First-principles data

Task: estimate the r²SCAN result for RhIn2 (space group Cmc21, #36).
Answer: electronic density of states near the Fermi level (within about 0.2 eV) 0.403 states/eV per atom

Q: What does optB86b-vdW+SOC give for Pd5PtAg2 (space group P2/m, #10)?
A: The electronic density of states near the Fermi level (within about 0.2 eV) is 1.333 states/eV per atom.

Task: estimate the r²SCAN+SOC result for WGe2 (space group I4/mmm) (+1.5% uniaxial strain along [100], other dimensions held).
Answer: electronic density of states near the Fermi level (within about 0.2 eV) 0.214 states/eV per atom, ⟨v_F⟩ 4.401 10⁵ m/s, strain energy 3.531 meV/atom and σ (uniaxial, tension positive) 4.973 GPa

Q: What does HSE06+D3(BJ) give for indium monoselenide (space group F-43m, #216)?
A: The electronic density of states near the Fermi level (within about 0.2 eV) is 0.468 states/eV per atom and the ⟨v_F⟩ is 6.226 10⁵ m/s.

Q: What does r²SCAN give for Nb2Cr3Mo (space group R-3m, #166) (under biaxial strain of -0.5% in the (0001) plane)?
A: The electronic density of states near the Fermi level (within about 0.2 eV) is 1.035 states/eV per atom, the strain energy is 0.548 meV/atom and the mean in-plane stress (negative in compression) is -1.499 GPa.

Task: estimate the WC result for TiWVC3 (space group P3m1, #156).
Answer: electronic density of states near the Fermi level (within about 0.2 eV) 0.480 states/eV per atom

Q: What does LDA give for rock-salt ZrC (space group Fm-3m) (+1.5% biaxial strain in the (110) plane)?
A: The electronic density of states near the Fermi level (within about 0.2 eV) is 0.153 states/eV per atom, the ⟨v_F⟩ is 5.438 10⁵ m/s, the strain energy is 9.211 meV/atom and the mean in-plane stress (negative in compression) is 7.631 GPa.

Q: What does TM give for IrCu2Zn (space group I4/mmm, #139) (at the lattice parameters of IrRh2Zn)?
A: The electronic density of states near the Fermi level (within about 0.2 eV) is 0.635 states/eV per atom and the ⟨v_F⟩ is 3.840 10⁵ m/s.

Q: What does HSE give for Nb2Ni3Co (space group R-3m, #166)?
A: The electronic density of states near the Fermi level (within about 0.2 eV) is 1.029 states/eV per atom, the modulus of rigidity (Hill average) is 82.73 GPa, the Young's modulus E in the Hill approximation is 222.1 GPa, the elastic modulus C11 is 344.5 GPa, the elastic modulus C12 is 208.1 GPa and the elastic modulus C13 is 156.6 GPa.

Task: estimate the r²SCAN result for TiMoN2 (space group Pnnm, #58).
Answer: electronic density of states near the Fermi level (within about 0.2 eV) 0.403 states/eV per atom

Task: estimate the GGA-PBEsol result for CdNbPt2 (space group P4/mmm, #123).
Answer: electronic density of states near the Fermi level (within about 0.2 eV) 0.407 states/eV per atom

Q: What does MS-B86bl give for CaAg4P2 (space group Cmmm, #65)?
A: The electronic density of states near the Fermi level (within about 0.2 eV) is 0.250 states/eV per atom.